With r2SCAN+rVV10, we obtain for the reaction CoCp2 → C10H9Co* + H* (by C-H scission; CoCp2 = bis(cyclopentadienyl)cobalt) on bare Cu(111) (0.88 nm² cell) (remark: this method missed its lab check on barriers) a reaction barrier from the adsorbed state of 1.01 eV and an apparent activation energy relative to the separated reactants of -0.13 eV.